O on N's site next to Si on B's site in h-BN [P63/mmc] (at the measured lattice, charge 0, atom: Si with 2 N at 1.75 Å and 1 O at 1.91 Å, part of the defect) was studied in r²SCAN, where its Bader charge of Si (ground state) equals 1.70 e.
Within r²SCAN, an oxygen divacancy (V(O)–V(O)) in zircon-type hafnium orthosilicate (charge state +2) (remark: the vacancy's electrons may be shared out unevenly) is found to have a Bader charge of Si (one atom 1.1 Å from the defect's centre) of 1.63 e, a Bader charge of Hf (one atom 2.1 Å from the defect's centre) of 2.66 e, a Bader charge of O (mean over 4 atoms 2.5 Å from the defect's centre) of -1.48 e, a Bader charge of O (mean over 2 atoms 3.0 Å from the defect's centre) of -1.49 e, a Bader charge of Hf (mean over 2 atoms 3.5 Å from the defect's centre) of 2.69 e and a Bader charge of O (mean over 4 atoms 3.7 Å from the defect's centre) of -1.48 e.
A surface Si atom (bonded to 3 C, and to C and Zn of the adsorbate; level with the adsorbate-free surface's top heavy atom) beside reacted ZnEt2 (split into C2H5Zn (on C and Si) and C2H5 (on Si)) on clean 4H-SiC(11-20) surface (adsorbate coverage of 0.93 per nm²) was studied in r²SCAN on r²SCAN+rVV10 geometries (remark: other products may be lower), where its Bader charge of Si (ground state) equals 2.75 e and its Bader charge of Si (with the core hole, counting its charge) equals 1.69 e.
A surface Si atom (bonded to 3 O, and to N of the adsorbate; 0.5 Å below the adsorbate-free surface's top heavy atom) beside the adsorbed product of the step Hf(NEtMe)4 → Hf(NEtMe)3* + NEtMe* on hydroxyl-free, siloxane-reconstructed α-quartz SiO₂(0001) surface (adsorbate coverage of 0.70 per nm²) was studied in r²SCAN on r²SCAN+rVV10 geometries (remark: the product may have lower forms; less sure, as electrons probably drifted into a level that the hole pulls down), where its Bader charge of Si (with the core hole, counting its charge) equals 3.19 e.
Within r²SCAN, Si incorporated on the N sublattice (Si(N)) in TiTaN₂ [I4₁/amd] (alloy with ordered site occupancies) is found to have a Bader charge of Si of -1.19 e, a magnetic moment of Si of 0 μB, a relaxation volume of 14.2 Å³, a shortest Si-Ti distance of 2.30 Å, a shortest Si-Ta distance of 2.36 Å and a shortest Si-N distance of 2.90 Å.
A Si atom (bonded to 3 C and Cl) of intact adsorbed SiMe3Cl on bare a-Al₂O₃ (adsorbate coverage of 0.90 per nm²) was studied in r²SCAN on r²SCAN+rVV10 geometries (remark: one small patch, and a learned potential made the glass; at best metastable, as a reacted form is lower), where its Bader charge of Si (ground state) equals 2.79 e, its Bader charge of Si (with the core hole, counting its charge) equals 1.83 e and its adsorbate's gain of Bader electrons with the core hole (which overstates the charge transfer) equals 0.09.
an extra Si atom in amorphous W50Si20N30 (relaxed from the largest voids, mean over sites) was studied in r²SCAN (remark: a learned potential made the glass), where its Bader charge of Si (at rest) equals 0.46 e, its Bader volume of Si (at rest) equals 11.6 Å³, its magnetic moment of Si (at rest) equals 0 μB and its distance from Si to its nearest atom (at rest) equals 2.12 Å.
Within r²SCAN, Si incorporated on the Mo sublattice (Si(Mo)) in MoP (molybdenum phosphide) [P-6m2] is found to have a Bader charge of Si of 0.92 e, a magnetic moment of Si of 0 μB, a relaxation volume of 4.3 Å³, a shortest Si-P distance of 2.35 Å and a shortest Si-Mo distance of 2.77 Å.
A Si atom (in Cl5Si2; bonded to 3 Cl and Si) of the adsorbed product of the step O-H* + Si2Cl6 → O-Si(SiCl3)Cl2* + HCl (SiCl3 = trichlorosilyl) on Ge(100)-(2×1), with one OH and one H on each dimer, and every OH on the same side of the row (coverage 0.78 per nm²) was studied in r²SCAN on r²SCAN+rVV10 geometries (remark: the product may have lower forms), where its Bader charge of Si (ground state) equals 2.06 e, its Bader charge of Si (with the core hole, counting its charge) equals 1.37 e and its adsorbate's gain of Bader electrons with the core hole (which overstates the charge transfer) equals 0.12.
A Si atom (bonded to 4 F, and to N of the surface) of intact adsorbed SiF4 on Si(100)-2×1 surface saturated with H–Si–Si–NH₂ dimers, all oriented the same way within a row (adsorbate coverage of 0.85 per nm²) was studied in r²SCAN on r²SCAN+rVV10 geometries, where its Bader charge of Si (ground state) equals 3.26 e, its Bader charge of Si (with the core hole, counting its charge) equals 3.46 e and its adsorbate's gain of Bader electrons with the core hole (which overstates the charge transfer) equals 0.31.
A Si atom (bonded to 3 Cl and Si, and to O of the surface) of intact adsorbed Si2Cl6 on bare (-111) surface of monoclinic ZrO₂ (adsorbate coverage of 0.75 per nm²) was studied in r²SCAN on r²SCAN+rVV10 geometries (remark: at best metastable, as a reacted form is lower), where its Bader charge of Si (ground state) equals 2.53 e, its Bader charge of Si (with the core hole, counting its charge) equals 1.54 e and its adsorbate's gain of Bader electrons with the core hole (which overstates the charge transfer) equals 0.30.
Within r²SCAN on r²SCAN+rVV10 geometries, a surface Si atom (bonded to 3 N, and to Cl of the adsorbate; 0.3 Å below the adsorbate-free surface's top heavy atom; one of 3 alike) beside reacted Si2Cl6 (split into Cl4Si2 (on N and Si) and 2 × Cl (on Si)) on bare β-Si3N4(0001) (coverage 0.67 per nm²) (remark: the surface is metastable, as it has a lower form; other products may be lower) is found to have a Bader charge of Si (ground state) of 3.00 e, a Bader charge of Si (with the core hole, counting its charge) of 2.81 e and a range of the initial-state Si 2p3/2 shifts over the like atoms (highest less lowest) of 0.30 eV.
Os on Si's site in zinc-blende SiGe [F-43m] (an ordered alloy, charge 0, atom: Si with 4 Ge at 2.40 to 2.42 Å, 3.9 Å from the defect) was studied in r²SCAN (remark: metastable, as the same atoms form a lower defect), where its Bader charge of Si (ground state) equals 0.33 e and its change in the Bader charge of Si (from the perfect crystal) equals -0.02 e.
A Si atom (bonded to H, and to 3 W of the surface) of intact adsorbed SiH4 on bare W(110) (coverage 0.88 per nm²) was studied in r²SCAN on r²SCAN+rVV10 geometries (remark: partly dissociated, with a bond stretched by over 18%; at best metastable, as a reacted form is lower), where its Bader charge of Si (ground state) equals 1.51 e, its Bader charge of Si (with the core hole, counting its charge) equals 0.40 e and its adsorbate's gain of Bader electrons with the core hole (which overstates the charge transfer) equals 1.76.
A Si atom (in C3H9Si; bonded to 3 C, and to O of the surface) of reacted SiMe3F (split into C3H9Si (on O) and F (on Hf)) on hydroxylated monoclinic HfO₂(-111) surface (2.3 terminal OH/nm², 2.3 bridging OH/nm²) (adsorbate coverage of 0.76 per nm²) was studied in r²SCAN on r²SCAN+rVV10 geometries (remark: other products may be lower), where its Bader charge of Si (ground state) equals 2.89 e, its Bader charge of Si (with the core hole, counting its charge) equals 2.19 e and its adsorbate's gain of Bader electrons with the core hole (which overstates the charge transfer) equals 0.24.
A Si atom (in Cl3Si; bonded to 3 Cl, and to Ga of the surface) of the adsorbed product of the step Si2Cl6 → SiCl3* + SiCl3* (SiCl3 = trichlorosilyl) on bare GaAs (110) substrate (adsorbate coverage of 0.74 per nm²) was studied in r²SCAN on r²SCAN+rVV10 geometries (remark: the product may have lower forms), where its Bader charge of Si (ground state) equals 1.93 e, its Bader charge of Si (with the core hole, counting its charge) equals 1.42 e and its adsorbate's gain of Bader electrons with the core hole (which overstates the charge transfer) equals 0.49.
Si incorporated on the Ge sublattice next to Al incorporated on the Ge sublattice (Si(Ge)–Al(Ge)) in rutile germania [P4₂/mnm] (charge -1, atom: Si with 6 O at 1.76 to 1.85 Å, part of the defect) was studied in r²SCAN, where its Bader charge of Si (ground state) equals 3.25 e.
Within r²SCAN, N on the O site next to C incorporated on the N sublattice (N(O)–C(N)) in Si₂N₂O (disilicon dinitride oxide) [Cmc2₁] (charge +2, atom: Si with 3 N at 1.65 to 1.76 Å and 1 C at 1.80 Å, 1.8 Å from the defect) is found to have a Bader charge of Si (ground state) of 2.95 e and a change in the Bader charge of Si (from the perfect crystal) of -0.18 e.
Vacancy-mediated Si diffusion in Mo₂C (dimolybdenum carbide) [Pbcn] (Mo-site substitution plus Mo vacancy, a < c < b cell convention) was studied in r²SCAN, where its Bader charge of Si (in the lowest state) equals 0.79 e, its magnetic moment of Si (in the lowest state) equals 0 μB, its relaxation volume (in the lowest state) equals -4.0 Å³, its shortest Si-C distance (in the lowest state) equals 1.92 Å and its shortest Si-Mo distance (in the lowest state) equals 2.43 Å.
Si incorporated on the Al sublattice next to Si incorporated on the Al sublattice (Si(Al)–Si(Al)) in wurtzite aluminum nitride [P6₃mc] (charge 0, atom: Si with 3 N at 1.79 to 1.80 Å and 2 Al at 2.40 to 2.41 Å, part of the defect) was studied in r²SCAN, where its Bader charge of Si (ground state) equals 1.59 e.
A Si atom (in Cl3Si; bonded to 3 Cl, and to O of the surface) of reacted SiCl4 (split into Cl3Si (on O) and Cl (with no bond to the surface)) on amorphous Ta₂O₅ surface with OH at an areal density of 4.7 nm⁻² (adsorbate coverage of 0.79 per nm²) was studied in r²SCAN on r²SCAN+rVV10 geometries (remark: one small patch, and a learned potential made the glass; the surface is metastable, as it has a lower form; other products may be lower), where its Bader charge of Si (ground state) equals 2.99 e, its Bader charge of Si (with the core hole, counting its charge) equals 2.66 e and its adsorbate's gain of Bader electrons with the core hole (which overstates the charge transfer) equals 0.26.
A vacancy on the O sublattice next to P incorporated on the Si sublattice (V(O)–P(Si)) in ZrSiO₄ (zirconium orthosilicate) [I4₁/amd] (charge state +1) was studied in r²SCAN, where its Bader charge of Si (one atom 4.6 Å from the defect's centre) equals 3.18 e and its Bader charge of O (one atom 4.8 Å from the defect's centre) equals -1.46 e.